Computed values

## Pt₂SnS₂Se₄ [C2/m], sheet, number of layers: 1
HSE06+D3 results
ionization energy: 6.5 eV

## GeSSe [Pmm2], sheet, 1 layer
optB88-vdW results
remark: doubtful
ionization energy: 4.5 eV